DFT results

* β-Si3N4(0001) with a mixed termination of 6.0 NH2 nm⁻² and 6.0 NH nm⁻², etch step (*N)2(*NH)Sn(NH2) + HCl(g) → (*N)2(*NH)SnCl + NH3(g) (HCl replacing NH2; Sn in place of the reacting Si atom), 1.50 nm² cell: RPBE//r²SCAN+rVV10 (remark: r2SCAN+rVV10 missed its lab check on barriers; a higher saddle may lie on the way; the saddle covers only a later part of the step; the saddle covers only part of the step) transition-state energy relative to the adsorbed products 0.25 eV
* CH3C(CH)CH3(ads) → CH3CCH3(ads) + CH(ads) on Mo/Si-terminated t-MoSi2(110): optB88-vdW//rev-vdW-DF2 (remark: the same calculation in rev-vdW-DF2 missed its lab check; the barrier may be too low, as DFT didn't follow the whole path) reaction barrier measured from the adsorbed reactant 0.64 eV
* α-quartz SiO2 (P3221), Mg on Si's site next to a vacancy of O, net spin 0 μB at charge 0 and 1 μB at charge -1, in a metastable form at charge 0: HSE06 (remark: it has rearranged away from the named sites; one vibration describes it poorly; such values missed their lab check) HR factor, q = 0, starting at the q = -1 geometry 83, effective mode energy in charge state 0, one-dimensional 0/-1 configuration coordinate 25 meV, HR factor, q = -1, starting at the q = 0 geometry 78, effective mode energy in charge state -1, one-dimensional 0/-1 configuration coordinate 34 meV, full width at half maximum of the emission band at 0 K for hole capture at charge -1 0.64 eV
* amorphous indium zinc oxide with an atomic In:Zn ratio of 1:2, O atom (bonded to 2 In and 2 Zn; to 1 In and 3 Zn without the defect; 2.72 Å from the defect) at an O vacancy with one H 3.9 Å away (charge -1; as H on metal; the missing O was bonded to 1 In and 3 Zn; the metals nearest to the vacant site are In at 1.7 Å, Zn at 1.8 Å, In at 2.4 Å, In at 2.5 Å and Zn at 3.2 Å): LAK on r²SCAN geometries (remark: such values missed their lab check; a learned potential made the glass; it may ionize in a larger cell; metals trap two of the electrons, and in HSE06 such forms are almost never as stable as charge +1; includes a lasting rearrangement of the glass; the sign means little, as η is near 1) NQCC C_Q for ¹⁷O 1.94 MHz
* monoclinic HfO2 (P21/c), Sr on Hf's site next to Ti on Hf's site, charge -1, spin 1/2, about C1 symmetry, nucleus: Ti with 6 O at 1.84 to 2.17 Å, part of the defect, 2.85 Å from the atom with the most spin: PBEsol on HSE06 geometries (remark: this charge is never the stable one) Voronoi spin population of the atom -0.010 electrons
* P substituting for Al at the Σ5 (210)[001] symmetric tilt grain boundary in CsCl-type RuAl, one solute atom per 1.19 nm²: RPBE (remark: not checked against measurements) Rice-Wang embrittlement energy per solute atom, signed negative for embrittlers and positive for cohesion enhancers, solute at its lowest-energy site on either fracture surface 0.15 eV
* (-111)-oriented monoclinic ZrO2 after surface hydroxylation (4.5 × 10¹⁴ OH/cm² in bridging sites), C atom (bonded to H, 2 C and Zr; one of 2 alike) of intact adsorbed ZrCp(NMe2)3, coverage 0.75 per nm²: PBEsol ΔSCF on r²SCAN+rVV10 geometries (remark: its lab check passed, but had no case like this; partly dissociated, with a bond stretched by over 18%; a bond of the surface opens) C 1s BE (vs. E_vac of the adsorbate-free surface, one-point calibration to experiment) 288.41 eV
* amorphous gallium zinc oxide with an atomic Ga:Zn ratio of 5:1, Ga atom (bonded to 4 O; 2.53 Å from the defect) at interstitial H (charge +1; as a hydroxyl; nearest metals Ga at 2.4 Å, Ga at 2.4 Å, Ga at 2.4 Å, Ga at 2.5 Å and Ga at 2.9 Å): r²SCAN (remark: not checked against measurements; a learned potential made the glass; without the cell's charged background, about 0.2 eV higher per unit of positive charge; with the core hole its sign may differ) initial-state contribution to the Ga 1s binding energy shift from the average over Ga atoms in the defect-free film -0.08 eV, initial-state Ga 1s core-level shift (CLS) from the same atom's binding energy in the pristine structure 0.07 eV
* cubic Y2O3 (No. 206), calcium–calcium defect pair (Ca_Y–Ca_Y), charge -1, spin 1/2, on the Y site with 6 O at a mean 2.28 Å and the Y site with 6 O at a mean 2.28 Å, about C1 symmetry, nucleus: O with 4 Y at 2.25 to 2.37 Å, 2.89 Å from the atom with the most spin: DD-PBE0 on HSE06 geometries (remark: this charge is never the stable one) ¹⁷O Fermi contact term -10.4 MHz, axial component of the ¹⁷O hyperfine tensor, (A∥ − A_iso)/2 -9.04 MHz, CQ(¹⁷O) 1.04 MHz, Voronoi spin population of the atom 0.050 electrons
* H3O⁺-assisted hydrolysis of Al(OH)2(H2O)–PH2 (a cluster mimicking AlP) at the Al–P bond in water, 3 further explicit waters, etchant at 1 mol/L, hydrolysis: ωB97M-V/SMD//B3LYP-D4 (remark: this method missed its lab check; the change with temperature is unreliable; the metal has fewer neighbors than in many solids, so may react far more easily than its film; the metal may hold too few waters; ωB97M-V's barriers on metals are below measured ones) ΔG‡ at 80 °C (maximum rise in G from the reactants or any prior minimum) 45.2 kJ/mol, log10 of the Eyring rate constant per bond (s⁻¹) at 80 °C and 1 M etchant 6.2, ΔG‡ at 160 °C (maximum rise in G from the reactants or any prior minimum) 62.4 kJ/mol, log10 of the Eyring rate constant per bond (s⁻¹) at 160 °C and 1 M etchant 5.4
* gas-phase dissociation Sc(OH)(OEt)2 → Sc(OEt)2 + OH: r²SCAN-D4//ωB97X-D3(BJ) (remark: not checked against measurements) bond strength (BDE, 0 K) 5.26 eV
* the reaction Cu(P(CH3)3)(acac)* → Cu(P(CH3)3)* + acac* on Al-terminated θ-CuAl2(001) precovered with 16.4 H per nm², 1.83 nm² cell, acac: acetylacetonate: RPBE//rev-vdW-DF2 (remark: the surface itself rearranges; the layer rearranges into a higher form than its reference, and a lower one may exist; may include a further rebuilding of the surface; further bonds break past the saddle) saddle-point energy with respect to the gaseous reactant 0.78 eV